DFT results

crystal & symmetry & functional & electron density of states mass [m_e] & effective density of conduction states at 300 K [per cm³] & distance to the next conduction band [eV] & hole mass [m_e] & hole density of states mass [m_e] & effective density of valence states at 300 K [per cm³] \\
\hline
Cs2KGaI4 & P2/m & r2SCAN+rVV10 & 0.89 & 2.1e+19 & 0.65 & 2.5 & 3.3 & 1.5e+20 \\